First-principles data

crystal, method, remark, molar reaction enthalpy Δ_rH at T = 298 K [kJ/mol]
the gas-phase protolysis ZrH2Cl2 + H2 → ZrH3Cl + HCl, r²SCAN-D4//ωB97X-D3(BJ), the same calculation in ωB97M-V missed its lab check on transition metals' reaction enthalpies, 217.3